{"formula": "amorphous Ga-Zn oxide (Ga:Zn = 5:1)", "case": "O atom (bonded to 3 Ga and 1 Zn; to 3 Ga without the defect; 3.56 Å from the defect) at an O vacancy holding two H (charge +2; as one H on metal and a hydroxyl; the missing O was bonded to 3 Ga; nearest metals Ga at 1.8 Å, Ga at 1.8 Å, Ga at 2.5 Å, Ga at 3.3 Å and Ga at 3.4 Å)", "xc": "HSE06 on r²SCAN geometries", "remark": "such values missed their lab check; a learned potential made the glass", "¹⁷O NMR quadrupolar coupling parameter C_Q [MHz]": 3.04}
{"formula": "rhombohedral LaAlO3", "sg": "R-3c", "case": "Sn on Al's site, net spin 1 μB at charge 0 and 0 μB at charge -1", "xc": "HSE06 + one-dimensional multiphonon theory", "remark": "one charge is never the lowest (negative U); from an extrapolated curve; such values missed their lab check badly, and real capture can be far faster", "σn(T = 300 K) for direct multiphonon capture of an electron at a defect of charge 0 [cm²]": 2e-15, "σn(T = 150 K) for direct multiphonon capture of an electron at a defect of charge 0 [cm²]": 1.2e-15, "σn(T = 450 K) for direct multiphonon capture of an electron at a defect of charge 0 [cm²]": 2.6e-15, "electron trapping coefficient at 300 K via direct multiphonon emission, trap charge state 0 prior to capture [cm³/s]": 3.1e-08, "Ea of the electron capture cross section around 300 K, defect initially in charge state 0 [eV]": 0.02}
{"formula": "a-InGaZnO4 obtained at a quenching rate of 270 K ps⁻¹", "case": "O atom (neighbours Ga at 1.89 Å (which has 3 O), In at 2.06 Å (4 O), In at 2.21 Å (6 O); 2.41 Å from the defect) at an O vacancy holding one H (charge 0; as H on metal; the missing O was bonded to 2 In and 1 Ga; nearest metals Ga at 1.9 Å, In at 2.3 Å, Zn at 2.7 Å, In at 2.7 Å and In at 3.6 Å)", "xc": "HSE06 on r²SCAN geometries", "remark": "not checked against measurements; a learned potential made the glass; it may ionize in a larger cell; this form is never the stable one in HSE06", "isotropic ¹⁷O hyperfine constant a_iso [MHz]": -81.0, "principal ¹⁷O HFCC (smallest in magnitude) [MHz]": -69.0, "intermediate-magnitude principal value of the ¹⁷O hyperfine tensor [MHz]": -70.0, "principal value of A(¹⁷O) with the largest magnitude [MHz]": -104}
{"formula": "perovskite BaTiO3 with 2 Ba replaced by Y and 2 Ti by Al in a supercell of 8 formula units", "case": "single SQS, zero stress, space group Cm", "xc": "r²SCAN+rVV10", "remark": "not checked against measurements", "mean yttrium–ligand distance [angstrom]": 2.477, "minimum bond length around Y [angstrom]": 2.322, "effective coordination number of Y": 7.6, "maximum Y displacement from the ideal position [angstrom]": 0.47, "mean barium–ligand distance [angstrom]": 2.806, "minimum bond length around Ba [angstrom]": 2.729}
{"formula": "V_O defect in the interface region of a-SiO2 on a-InGaZnO4", "case": "2.2 Å into the a-InGaZnO4 from interface 2", "xc": "r²SCAN", "remark": "one site in one model; one charge is only metastable; includes a wider rearrangement of the stack; an unsure charge correction; a lower structure may be missing; the same calculation in HSE06 missed its lab check", "thermodynamic transition level ε(+2/+1) relative to the valence band maximum of amorphous InGaZnO4 [eV]": 2.55}
{"formula": "alpha-MoTe2", "case": "cobalt interstitial", "xc": "r²SCAN+rVV10 with HSE06 band edges", "remark": "a lower state may be missing; such peaks were too low in GaN", "PL peak position for radiative electron capture by the +1 charge state [eV]": 0.70}
{"formula": "bare Mo(110) surface", "case": "band of the bend of CH bonded to two C and Mo (the lower in wavenumber of 2 such; one mode per cell) at the reacting site before the step C5H5* → C5H4* + H* (earlier: Cp is adsorbed alone), slab model with a cell area of 1.1 nm²", "xc": "r²SCAN+rVV10", "remark": "not checked against measurements", "infrared intensity per cell for polarization perpendicular to the surface [km/mol]": 6.4}
{"formula": "amorphous gallium zinc oxide with an atomic Ga:Zn ratio of 1:1", "case": "O atom (bonded to 1 Ga and 2 Zn at 1.82 to 1.95 Å) (the 3rd highest in coupling of 3 such), melt-quench model no. 5, without defects", "xc": "LAK on r²SCAN geometries", "remark": "such values missed their lab check; a learned potential made the glass", "¹⁷O NMR quadrupolar coupling parameter C_Q [MHz]": 3.64}
{"formula": "gaseous Fe(C17H31Si)2 (C17H31Si has SMILES CC(C)[Si]([C-]1C=CC(C)(C)C=C1)(C(C)C)C(C)C)", "case": "from the crystal, s.g. P-1, 2 f.u./primitive cell", "xc": "rev-vdW-DF2", "total dipole moment μ_tot [D]": 0.37, "average Fe-C bond distance [angstrom]": 2.085}
{"formula": "amorphous In-Ga-Zn oxide (In:Ga:Zn = 1:1:4)", "case": "Zn atom (neighbours O at 1.90, 1.95, 2.04 and 2.09 Å; nearest metal Zn at 2.98 Å), defect-free, quenched sample 6", "xc": "LAK ΔSCF on r²SCAN geometries", "remark": "not checked against measurements; a learned potential made the glass", "Zn 2p core-level shift (CLS) from the mean Zn binding energy in the pristine film [eV]": 0.11}
{"formula": "splitting of adsorbed N2 into 2 adsorbed nitrogen atoms on the rhodium (211) surface carrying 9.4 NH species per square nanometer", "case": "periodic surface cell of 1.07 square nanometres", "xc": "harmonic transition-state theory on rev-vdW-DF2", "remark": "this method missed its lab check on clean surfaces' barriers; the barrier may be too high, as the path starts above the reactants' lowest state; the layer rearranges into a higher form than its reference, and a lower one may exist", "log10 of the forward rate constant in s⁻¹ at 200 °C": -17.5, "log10 of the forward rate constant in s⁻¹ at 300 °C": -12.5, "log10 of the forward rate constant in s⁻¹ at 400 °C": -9.0, "log10 of the reactive sticking probability at 300 °C, assuming no blocking by the layer": -25.7}
{"formula": "BaF2", "sg": "Fm-3m", "case": "fluorite-type structure, in tension along [100], other stresses relaxed", "xc": "r²SCAN", "min. phonon freq. (10% tensile strain, small-supercell q-points, excl. Γ acoustic modes, imaginary if < 0) [THz]": 1.87, "min. phonon freq. (15% tensile strain, small-supercell q-points, excl. Γ acoustic modes, imaginary if < 0) [THz]": 1.75}
{"formula": "wurtzite GaN", "sg": "P63mc", "case": "Mn on Ga's site next to P on N's site, charge +1, spin 3/2, about Cs symmetry, nucleus: Ga with 4 N at 1.93 to 1.95 Å, 3.29 Å from the atom with the most spin, mean of 2 alike", "xc": "PBEsol on HSE06 geometries", "remark": "the isotropic part lacks core polarization", "⁶⁹Ga isotropic hyperfine coupling [MHz]": 26.3, "Ga-69 dipolar hyperfine constant A_dip (A∥ = A_iso + 2A_dip) [MHz]": 1.79}
{"formula": "hydroxylated m-HfO2(-111) with 2.3 terminal and 2.3 bridging OH groups per nm²", "case": "band of the S-O stretch of O bonded to S (one mode per cell) at the reacting site after the step OH* + MeSO3H → O3SMe* + H2O, slab model with a cell area of 1.3 nm²", "xc": "r²SCAN+rVV10", "remark": "such values missed their lab check in r2SCAN+rVV10; the product may have lower forms", "harmonic wavenumber [1/cm]": 1252, "harmonic band position after H → D exchange [1/cm]": 1249}
{"formula": "Al3O3N glass", "case": "reaction Al-O + H2 → Al-H + H-O of one molecule with one Al-O bond, at one Al–O bond (1.74 Å) chosen for its low-lying transition state, where the attacked Al has 3 O and 1 N neighbors and the leaving O has 3 Al, at 117° and 126° to the bond", "xc": "rev-vdW-DF2 on r²SCAN+rVV10 geometries", "remark": "barely checked against measurements; a learned potential made the glass; probably about 0.2 eV too low, to judge by coupled cluster on molecules; the search is unsure in glasses with a metal; the attacked bond doesn't fully break", "transition-state energy relative to the gas-phase molecule and pristine glass [eV]": 1.36, "reaction barrier measured from the molecule's most stable state beside the bond [eV]": 0.70}
{"formula": "ferroelectric LiNbO3", "case": "platinum interstitial", "xc": "r²SCAN with HSE06 band edges", "remark": "a lower state may be missing; spin-orbit coupling matters here, and is left out; less sure for a partly filled d or f shell; an unsure finite-size correction; the carriers may be the host's own; a charge may not be stable; the host's gap is unsure; the guest may have taken a host atom's site", "(6+/5+) defect level above the top of the valence band [eV]": 0.63, "(6+/5+) defect level below the bottom of the conduction band [eV]": 4.40}
{"formula": "La-doped HfO2/SiO2 dielectric stack on the (001) surface of silicon", "case": "Si dangling bond (backed by two Si and one O) with B in place of the Si (charge 0; 1.0 Å into the Si from the Si/SiO2 interface at the channel's lower face; nearest its centre are B at 0.0 Å, O at 1.4 Å and Si at 2.1 Å) in a stack", "xc": "PBEsol on HSE06 geometries", "remark": "atoms' shifts narrowly missed their lab check; one small model of the interface", "defect-induced Si 2p BE shift without final-state effects (one atom 3.7 Å from the defect center, higher signed value of the 2 site types there) [eV]": 0.05, "change in Si 2p binding energy on introducing the defect (initial-state model, 2-atom average at 3.8 Å from the defect centre) [eV]": -0.06, "defect-induced initial-state Si 2p core-level shift for one atom 3.9 Å from the defect center [eV]": 0.09, "change in Si 2p binding energy on introducing the defect (initial-state model, 2-atom average at 4.0 Å from the defect centre) [eV]": 0.04, "defect-induced initial-state O 1s core-level shift for one atom 4.0 Å from the defect center [eV]": 0.13, "defect-induced initial-state O 1s core-level shift for one atom 4.1 Å from the defect center [eV]": -0.03}
{"formula": "B substituting for Si at the (114)[1-10] symmetric tilt grain boundary in C11b MoSi2", "case": "substituting for Si 2.6 Å from the boundary plane, one solute atom per 0.81 nm²", "xc": "r²SCAN", "remark": "not checked against measurements", "impurity segregation energy with respect to a substitutional lattice site in bulk MoSi2 (negative if bound) [eV]": -0.41}
{"formula": "reaction ScCp3* → ScCp2* + (Cp)* on Al/Sc-terminated Al3Sc(111) precovered with 2.5 (Cp) per nm²", "case": "periodic surface cell of 2.03 square nanometres", "xc": "harmonic transition-state theory on optB88-vdW//rev-vdW-DF2", "remark": "the same calculation in rev-vdW-DF2 missed its lab check on clean surfaces' barriers; any barrier to entering the layer is left out; only an estimate, as no saddle converged; may be too fast, as any rise to the separated fragments isn't counted", "log10 of the reactive sticking probability at 300 °C, assuming no blocking by the layer": -1.1}
{"formula": "metathesis reaction SiBr4 + Ga(CH3)3 → SiBr3CH3 + Ga(CH3)2Br in the gas phase", "xc": "ωB97X-D3(BJ)", "length of the newly formed Si–C bond in the first product [angstrom]": 1.84, "Mayer bond order (MBO) of the newly formed Si–C bond in the first product": 1.20, "q_Hirshfeld(Si) in product 1 [e]": 0.30, "length of the newly formed Ga–Br bond in the second product [angstrom]": 2.31, "MBO(Ga–Br) for the new bond in the second product": 1.02, "Hirshfeld charge of the gallium atom in the second product [e]": 0.50}
{"formula": "hydroxylated α-Al2O3(0001), with 15.3 bridging OH per nm²", "case": "C atom (bonded to H, O and 2 C; C-O 1.41 Å, C-C 1.52 Å) of intact adsorbed Ti(OiPr)4, coverage 0.73 per nm²", "xc": "HSE06 ΔSCF on r²SCAN+rVV10 geometries", "remark": "not checked against measurements", "core-level C 1s binding-energy shift (relative to C bonded to H, O and 2 C in gaseous Ti(OiPr)4) [eV]": -0.19}
{"formula": "Mg at the coincidence interface of Rh(111) with bcc Ta(110)", "case": "A = 0.75 nm² per solute, coincidence lattice of 6:5 surface meshes, azimuthal rotation 19.5°, Ta strained by -0.4% and -2.4%", "xc": "r²SCAN", "remark": "not checked against measurements; an idealized interface, with no sites tried inside the Ta; the host has moments that may be an artifact; the conductor would break within itself first", "energy change on moving the solute from a substitutional site in bulk rhodium to the tantalum fracture surface (negative if bound) [eV]": 0.39}
{"formula": "a free-standing (111) film of 6 cation layers cut from polar orthorhombic (Pca21) ZrO2", "case": "polar axis c, with 1 × (OH⁻ added on the positive face and H⁺ added on the negative face), doped with 1 Ti for Zr per 46 Å² cell, dopants in the outermost cation layer at the polarization's negative face", "xc": "r²SCAN+rVV10", "remark": "not checked against measurements; sensitive to the arrangement of H; the k-mesh can miss a band edge", "ionization energy (IE) of the surface toward which the polarization points [eV]": 6.53, "IP (P⁻ surface) [eV]": 6.20, "EA (positive polar face) [eV]": 3.33, "E_vac − E_CBM at the negative polar face [eV]": 3.01, "calculated band-gap energy (counting any surface states) [eV]": 3.20}
{"formula": "Si0.5Ge0.5(100)-(2×1), with one H on each dimer atom", "case": "reaction Si-H* + Sn(NMe2)4 → Si-Sn(NMe2)3* + HNMe2 (ligand exchange on a hydrogen-ended surface), 1.22 nm² cell", "xc": "HSE06-D3(BJ)//r²SCAN+rVV10", "remark": "not checked against measurements; one random arrangement of the alloy", "precursor-state adsorption energy before reaction (negative = bound) [eV]": -0.83, "ΔE_rxn from the separated reactants to the separated products [eV]": -1.11, "energy change from the separated reactants to the separated products, at the energetically preferred site found [eV]": -1.45, "reaction energy to the adsorbed product state, referenced to the separated reactants, before desorption [eV]": -0.91}